DFT results

According to HSE, O$_2$ at the S site of a free-standing CdI2-type (1T) ZrS$_2$ monolayer has a stable charge state at midgap Fermi level of 0.00 e, an upper end of the range of stable charges of 2 e and a most negative thermodynamically stable charge of 0.00 e.

According to dielectric-dependent range-separated hybrid r2SCAN, H substituting for Se in free-standing monolayer InSe has a stable charge state at midgap Fermi level of 1 e, an upper end of the range of stable charges of 1 e and a most negative thermodynamically stable charge of -1 e.

At the r2SCAN+rVV10 level, S vacancy (V_S) in an unsupported 1T-HfS$_2$ monolayer shows a stable charge state at midgap Fermi level of 2 e.

At the rev-vdW-DF2 level, an extra H atom on the surface of free-standing pentagonal monolayer PdS$_2$ shows a stable charge state at midgap Fermi level of 0.00 e.

According to dielectric-dependent range-separated hybrid r2SCAN, nitrogen substituting for selenium in a free-standing black-phosphorus-like puckered GeSe monolayer has a stable charge state at midgap Fermi level of -1 e, an upper end of the range of stable charges of 1 e and a most negative thermodynamically stable charge of -1 e.

At the r2SCAN+rVV10 level, Ag_Pt point defect in suspended monolayer 1T-PtSe$_2$ shows a stable charge state at midgap Fermi level of 0.00 e.

At the dielectric-dependent range-separated hybrid r2SCAN level, CO substituting for Te in freestanding monolayer 2H-MoTe$_2$ shows a stable charge state at midgap Fermi level of 0.00 e, an upper end of the range of stable charges of 1 e and a most negative thermodynamically stable charge of -1 e.

At the dielectric-dependent range-separated hybrid r2SCAN level, O on an outer site of N in free-standing monolayer MoSi2N4 shows a stable charge state at midgap Fermi level of 1 e, an upper end of the range of stable charges of 1 e and a most negative thermodynamically stable charge of 0.00 e.

According to rev-vdW-DF2, Os on Mo's site in free-standing monolayer 2H-MoSe2 has a stable charge state at midgap Fermi level of 0.00 e.

According to rev-vdW-DF2, Ti on Mo's site in free-standing monolayer 2H-MoS2 has a stable charge state at midgap Fermi level of -1 e.

According to rev-vdW-DF2, W_ad on the Se-terminated surface of free-standing monolayer WSSe (Janus 2H) has a stable charge state at midgap Fermi level of 0.00 e.

According to HSE, a pair of adjacent Se vacancies in the same plane of a freestanding puckered SnSe monolayer (remark: a charge is only barely stable) has a stable charge state at midgap Fermi level of 0.00 e, an upper end of the range of stable charges of 2 e and a most negative thermodynamically stable charge of -2 e.